Computed values

Q: What does r²SCAN give for Rh on Ga's site in zinc-blende GaAs (F-43m) (net spin 0 μB at charge +2 and 1 μB at charge +1) (remark: one charge would lose its carrier to a band; such values missed their lab check)?
A: The E_rel (q = +2, from the q = +1 geometry) is 0.12 eV, the electron–phonon coupling strength (Huang–Rhys factor) in charge state +2, from the geometry of charge state +1 is 8.6, the accepting-mode phonon energy ħΩ for charge state +2, along the +2/+1 configuration coordinate is 12 meV, the E_rel (q = +1, from the q = +2 geometry) is 0.13 eV, the electron–phonon coupling strength (Huang–Rhys factor) in charge state +1, from the geometry of charge state +2 is 9.0 and the accepting-mode phonon energy ħΩ for charge state +1, along the +2/+1 configuration coordinate is 13 meV.

Q: What does PBEsol ΔSCF on r2SCAN+rVV10 geometries give for a Si atom (in C3H9Si; bonded to 3 C, and to O of the surface) of reacted SiMe3Cl (split into C3H10OSi (with OH from the slab, with no bond to the surface) and Cl (on Ga)) on GaN(0001) surface with 3/4 of the topmost Ga atoms terminated by OH and the remaining 1/4 by H₂O (adsorbed at a surface density of 0.95 × 10¹⁴ per cm²) (remark: its lab check passed, but had no case like this; the slab has an unscreened polarization field; the surface is metastable, as it has a lower form; the slab's own field lowers the top's lines by roughly 0.2 eV against the substrate's; other products may be lower)?
A: The binding energy Eb of the silicon 2p3/2 level with respect to the vacuum level of the surface without adsorbates (calibrated to one measured line) is 105.74 eV.

Q: What does HSE06-D3(BJ)//r2SCAN+rVV10 give for the reaction TiCl3* → TiCl2* + Cl* (further dissociation; following TiCl4 → TiCl3* + Cl*; the grafted Ti is bonded to two O of the surface) on clean monoclinic HfO₂(-111) (1.31 nm² surface cell) (remark: not checked against measurements)?
A: The forward activation energy is 0.07 eV and the reverse barrier is 0.20 eV.

Q: What does rev-vdW-DF2 give for the band of the antisymmetric deformation of SiH3 bonded to Si (2 modes per cell) at the reacting site after the step Si2H6(g) → Si2H5* + H* (at the two atoms of one dimer (bare Si and bare Si)) on adsorbate-free Si₀.₅Ge₀.₅(001)-2×1 (cell area 2.5 nm²) (remark: not checked against measurements; the product may have lower forms)?
A: The out-of-plane IR intensity per cell is 51 km/mol.